Calculated properties

Calculations on a surface O atom (bonded to Si, and to Ga of the adsorbate; accepting an H bond from O; 0.4 Å below the adsorbate-free surface's top heavy atom) beside the adsorbed product of the step O-H* + GaEt3 → O-GaEt2* + C2H6 on (101) surface of α-cristobalite SiO₂ with a single-silanol density of 4.9 nm⁻² (surface coverage 0.61 nm⁻²) with HSE06 ΔSCF on r2SCAN+rVV10 geometries (remark: its lab check passed, but had no case like this; the product may have lower forms) yield a core-level O 1s binding energy (from the vacuum level of the adsorbate-free surface, calibrated to one measured line) of 536.33 eV and a core-level O 1s binding-energy shift (relative to the substrate's own line) of -1.62 eV.